First-principles data

Calculations on Ba2Rh2Cu (space group Immm) with r²SCAN yield a mean Bader charge (Ba) of 1.08 e, a mean Bader charge (Rh) of -0.96 e and a mean Bader charge (Cu) of -0.23 e.
Calculations on YIn3Se4 (space group R-3m) with r2SCAN+rVV10 yield a mean Bader charge (Y) of 1.92 e, a mean Bader charge (In) of 0.83 e and a mean Bader charge (Se) of -1.10 e.
With r2SCAN+rVV10, we obtain for C19H11Cl2CuN3OS2 (space group P-1) a mean Bader charge (Cu) of 1.10 e, a mean Bader charge (C) of 0.17 e, a mean Bader charge (O) of -1.16 e, a mean Bader charge (N) of -1.29 e, a mean Bader charge (H) of 0.12 e and a mean Bader charge (S) of 0.40 e.
Calculations on PbAsO2Cl (space group P212121) with r²SCAN yield a mean Bader charge (Pb) of 1.42 e, a mean Bader charge (As) of 1.78 e, a mean Bader charge (O) of -1.24 e and a mean Bader charge (Cl) of -0.72 e.
With r2SCAN+rVV10, we obtain for AgBaGdPo3 (space group Cmcm) a mean Bader charge (Ba) of 1.38 e, a mean Bader charge (Gd) of 1.69 e, a mean Bader charge (Ag) of -0.08 e and a mean Bader charge (Po) of -1.00 e.
Calculations on CoGeTi (space group P-62m) with r²SCAN yield a mean Bader charge (Ti) of 1.41 e, a mean Bader charge (Co) of -0.38 e and a mean Bader charge (Ge) of -1.03 e.
With r²SCAN, we obtain for CrRu3V2 (space group Cmmm) a mean Bader charge (V) of 1.14 e, a mean Bader charge (Cr) of 0.78 e and a mean Bader charge (Ru) of -1.02 e.
Calculations on CsLuO7P2 (space group P21/c) with r²SCAN yield a mean Bader charge (Cs) of 0.91 e, a mean Bader charge (Lu) of 2.33 e, a mean Bader charge (P) of 3.88 e and a mean Bader charge (O) of -1.57 e.
With r²SCAN, we obtain for AuSnTi (space group P63mc) a mean Bader charge (Ti) of 1.24 e, a mean Bader charge (Au) of -1.32 e and a mean Bader charge (Sn) of 0.09 e.
Calculations on Ca8Mg2Pd (space group C2/m) with r²SCAN yield a mean Bader charge (Ca) of 1.10 e, a mean Bader charge (Mg) of -2.73 e and a mean Bader charge (Pd) of -3.35 e.
Calculations on Ru2Se2Y7 (space group Imm2) with r²SCAN yield a mean Bader charge (Y) of 1.31 e, a mean Bader charge (Ru) of -2.97 e and a mean Bader charge (Se) of -1.62 e.
Calculations on CoRu3 (space group P63/mmc) with r²SCAN yield a mean Bader charge (Co) of 0.15 e and a mean Bader charge (Ru) of -0.05 e.
With r²SCAN, we obtain for Ag5Mg2Pd (space group Pbam) a mean Bader charge (Mg) of 1.58 e, a mean Bader charge (Pd) of -0.90 e and a mean Bader charge (Ag) of -0.45 e.
Calculations on Ir8Y3Zn (space group R3m) with r²SCAN yield a mean Bader charge (Y) of 1.77 e, a mean Bader charge (Ir) of -0.73 e and a mean Bader charge (Zn) of 0.56 e.
Calculations on LiRbSb2Se4 (space group Cmcm) with r2SCAN+rVV10 yield a mean Bader charge (Rb) of 0.80 e, a mean Bader charge (Li) of 0.87 e, a mean Bader charge (Sb) of 1.04 e and a mean Bader charge (Se) of -0.94 e.
With r2SCAN+rVV10, we obtain for LaYSb (space group I4/mmm) a mean Bader charge (La) of 0.46 e, a mean Bader charge (Y) of 1.53 e and a mean Bader charge (Sb) of -1.99 e.
With r2SCAN+rVV10, we obtain for Cl6IPa (space group P-1) a mean Bader charge (Pa) of 2.65 e, a mean Bader charge (I) of 0.42 e and a mean Bader charge (Cl) of -0.51 e.
With r2SCAN+rVV10, we obtain for BeK2P2Rb2 (space group R-3m) a mean Bader charge (Rb) of 0.73 e, a mean Bader charge (K) of 0.75 e, a mean Bader charge (Be) of 1.50 e and a mean Bader charge (P) of -2.23 e.
Calculations on IrPdPt6 (space group P4/mmm) with r²SCAN yield a mean Bader charge (Ir) of 0.20 e, a mean Bader charge (Pd) of 0.14 e and a mean Bader charge (Pt) of -0.06 e.
With r²SCAN, we obtain for C3In3Mo4Zr2 (space group C2/c) a mean Bader charge (Zr) of 1.66 e, a mean Bader charge (Mo) of 0.76 e, a mean Bader charge (In) of -0.45 e and a mean Bader charge (C) of -1.67 e.
With r2SCAN+rVV10, we obtain for EuF2I2Sr (space group P4mm) a mean Bader charge (Sr) of 1.64 e, a mean Bader charge (Eu) of 1.59 e, a mean Bader charge (I) of -0.75 e and a mean Bader charge (F) of -0.86 e.
Calculations on Li2HgS2 (space group C2/m) with r²SCAN yield a mean Bader charge (Li) of 0.89 e, a mean Bader charge (Hg) of 0.49 e and a mean Bader charge (S) of -1.13 e.
With r2SCAN+rVV10, we obtain for Cl6CsK2Sc (space group R3) a mean Bader charge (Cs) of 0.87 e, a mean Bader charge (K) of 0.87 e, a mean Bader charge (Sc) of 2.04 e and a mean Bader charge (Cl) of -0.77 e.
With r²SCAN, we obtain for GePtSiY2 (space group C2/m) a mean Bader charge (Y) of 1.66 e, a mean Bader charge (Pt) of -1.74 e, a mean Bader charge (Ge) of -1.41 e and a mean Bader charge (Si) of -0.17 e.
With r²SCAN, we obtain for Cr3SiW2 (space group R-3m) a mean Bader charge (W) of 0.09 e, a mean Bader charge (Cr) of 0.21 e and a mean Bader charge (Si) of -0.81 e.
With r2SCAN+rVV10, we obtain for CeI8PbTl2 (space group P2/m) a mean Bader charge (Tl) of 0.60 e, a mean Bader charge (Pb) of 1.03 e, a mean Bader charge (Ce) of 1.85 e and a mean Bader charge (I) of -0.51 e.
Calculations on Mg2Zn7 (space group R-3m) with r²SCAN yield a mean Bader charge (Mg) of 1.57 e and a mean Bader charge (Zn) of -0.45 e.
With r2SCAN+rVV10, we obtain for C14H13IN2O5 (space group Cc) a mean Bader charge (C) of 0.44 e, a mean Bader charge (H) of 0.07 e, a mean Bader charge (O) of -1.18 e, a mean Bader charge (N) of -0.77 e and a mean Bader charge (I) of 0.32 e.
Calculations on F11SrTc2 (space group I4/mcm) with r²SCAN yield a mean Bader charge (Sr) of 1.79 e, a mean Bader charge (Tc) of 2.59 e and a mean Bader charge (F) of -0.63 e.
With r2SCAN+rVV10, we obtain for Rb2PdBi2 (space group Cmcm) a mean Bader charge (Rb) of 0.73 e, a mean Bader charge (Pd) of -0.52 e and a mean Bader charge (Bi) of -0.47 e.
Calculations on Ag2Na2Te4U (space group C2/m) with r2SCAN+rVV10 yield a mean Bader charge (Na) of 0.86 e, a mean Bader charge (Ag) of 0.05 e, a mean Bader charge (U) of 1.74 e and a mean Bader charge (Te) of -0.89 e.
Calculations on Rh2Y3 (space group R-3) with r²SCAN yield a mean Bader charge (Y) of 1.46 e and a mean Bader charge (Rh) of -2.19 e.